r²SCAN ΔSCF run on InP, defect pair of an In vacancy defect and a S dopant on a P site (VIn–SP), charge -2, atom: In with 1 S at 2.55 Å and 3 P at 2.56 Å, 2.5 Å from the defect (remark: such values missed their lab check, which had only other elements; one k-point can split like atoms by about 0.3 eV) finished: core-level In 3d binding-energy shift (relative to the perfect crystal) = -0.19 eV, initial-state part of the In 3d shift (relative to the perfect crystal) = -0.25 eV, final-state (screening) part of the In 3d shift (relative to the perfect crystal) = 0.06 eV